Task: estimate the DFT (r2SCAN) result for an ordered alloy with Be on 1 of 8 Ga sites in GaAs [F-43m] (cell formula Ga7BeAs8, SG F-43m, charge 0, tensile axis [111], other σij = 0).
Answer: distance between the Be-As neighbours that the load stretches most (at 12.5% tensile strain) 2.655 Å, distance between the Be-As neighbours that the load stretches most (at 13.1% tensile strain) 2.752 Å, distance between the Be-As neighbours that the load stretches most (at 13.7% tensile strain) 2.840 Å, distance between the Be-As neighbours that the load stretches most (at 15% tensile strain) 3.040 Å and distance between the Be-As neighbours that the load stretches most (at 17.5% tensile strain) 3.403 Å